Pt$_3$Ni(11$\bar{2}$0) (space group R$\bar{3}$m), 4.1 Å thick layer by r2SCAN meta-GGA → vacuum work function 4.86 eV
Ti$_6$Bi$_2$P(10$\bar{1}$0) (space group P$\bar{6}$2m), 18.8 Å thick layer by HSE06 hybrid DFT → vacuum work function 3.95 eV
RuIr$_3$(0001) (space group P6$_3$/mmc), 10.9 Å thick layer by r2SCAN meta-GGA → vacuum work function 5.51 eV
niobium tetrafluoride (space group I4/mmm), ultrathin sheet, 3 ML by r²SCAN+rVV10 → vacuum work function 5.20 eV
Sc$_2$Cu$_2$Zn(100) (space group P4/mbm), 10.5 Å thick layer by DFT (PBEsol) → vacuum work function 3.27 eV
Fe$_7$Ni$_3$(100) (space group C2/m), 18.8 Å thick layer by DFT (PBEsol) → vacuum work function 4.44 eV
Ti4N3 (space group I4/mmm), (100) surface, 4.2 Å film by r²SCAN+D3(BJ) → vacuum work function 2.90 eV
Y$_4$IrAg$_3$(110) (space group P4/mmm), 4.9 Å thick layer by vdW-DF-C09 → vacuum work function 2.63 eV
marcasite-type nickel diselenide(100) (space group Pnnm), 7.3 Å thick layer by r²SCAN+rVV10 → vacuum work function 5.06 eV
Sc$_3$NiAl$_3$Si$_2$(10$\bar{1}$0) (space group P$\bar{6}$2m), 22.7 Å thick layer by HSE06 hybrid DFT → vacuum work function 3.38 eV
ScNiC$_2$, slab model of the (100) surface, thickness ~8 Å, Fe replacing the outermost Ni atoms by r2SCAN meta-GGA (remark: doubtful) → vacuum work function 3.84 eV
La3Cu (space group P4/mmm), (110) surface, 10.3 Å film by DFT-LDA → vacuum work function 2.99 eV
Co$_5$Ni$_2$, slab model of the (001) surface, roughly 11 Å in thickness, a {210} face of the cubic parent, outermost cobalt substituted with ruthenium by HSE06 hybrid DFT (remark: doubtful: the run may have ended in a false, metastable or unconverged electronic or spin state) → vacuum work function 4.00 eV
TiNb2Mo3 (space group P4/mmm), (101) surface, 12.0 Å film by HSE06 hybrid DFT → vacuum work function 3.58 eV
MgTaRh$_2$(100) (space group I4/mmm), 8.4 Å thick layer by r2SCAN meta-GGA → vacuum work function 4.43 eV
CaYAuSn(110) (space group F$\bar{4}$3m), 10.3 Å thick layer by r2SCAN meta-GGA → vacuum work function 3.35 eV
CrRh$_4$, slab model of the (110) surface, roughly 13 Å in thickness, a {210} face of the cubic parent, outermost rhodium substituted with cobalt by r2SCAN meta-GGA (remark: doubtful) → vacuum work function 4.45 eV
ordered Ba$_{0.5}$Sr$_{0.5}$Ge(010) (space group Pmc2$_1$), 18.8 Å thick layer by r²SCAN+D3(BJ)-ATM → vacuum work function 2.54 eV
SrMg2Pt (space group Cmcm), (001) surface, 16.2 Å film by r2SCAN meta-GGA → vacuum work function 3.22 eV
Y$_2$ZrIr$_3$(10$\bar{1}$0) (space group P6$_3$/mmc), 14.6 Å thick layer by DFT (PBEsol) → vacuum work function 3.55 eV
V$_6$WO$_{12}$(10$\bar{1}$1) (space group R$\bar{3}$), 11.2 Å thick layer by r²SCAN+rVV10 → vacuum work function 4.32 eV
ordered CoGa$_{0.75}$Al$_{0.25}$(110) (space group P4/mmm), 10.0 Å thick layer by r2SCAN meta-GGA → vacuum work function 4.94 eV
HfPtSi$_2$(010) (space group Pmn2$_1$), 17.1 Å thick layer by r2SCAN meta-GGA → vacuum work function 3.82 eV
Y3Rh2NiIn3 (space group P-62m), (10-10) surface, 12.8 Å film by HSE06 hybrid DFT → vacuum work function 3.32 eV